Formula & Space group & System & Theory & Remark & Result \\
\hline
an extra La atom in amorphous ZrO2 & - & charge +3, mean over cells & r²SCAN & a learned potential made the glass & Bader charge of La in the initial state of the migration 2.20 e; net spin moment at the initial site of the migration path 0 Bohr magnetons; minimum La–neighbour separation at the beginning of the migration path 2.35 Å; strain energy of the amorphous host at the initial state of the hop 4.22 eV \\
cubic Rh & Fm3̄m & substitutional La on the Rh site at the (111) intrinsic stacking fault & r²SCAN & - & Bader charge on La at the site closest to the fault plane 1.19 e; nearest-neighbour distance of La at the site closest to the fault plane 2.774 Å; Bader charge on La in the bulk-like region far from the fault 1.19 e; La nearest-neighbour distance far from the fault plane 2.765 Å; V_rel (far from the fault) 13.2 Å3 \\
interstitial La in amorphous Ru₅₀Ta₅₀ & - & relaxed from the largest voids, site-averaged & r²SCAN & a learned potential made the glass & QTAIM charge of La at the saddle point of the hop with the smallest migration barrier 0.85 e; atomic volume of La from Bader analysis, saddle point of the easiest hop 18.6 Å3; La magmom at the transition state of the easiest hop 0.0 Bohr magnetons; d_NN(La) at the saddle point of the lowest-barrier hop 2.51 Å \\